DFT results

Compound; Space group; System; Functional; Thermopower S with 1e+18 carriers/cm³ at room temperature [uV/K]; Thermopower S with 1e+19 carriers/cm³ at room temperature [uV/K]; Thermopower S with 1e+20 carriers/cm³ at room temperature [uV/K]
InSiS₃; P3̄1m; electron transport; HSE06 + spin-orbit coupling; -304; -128; -36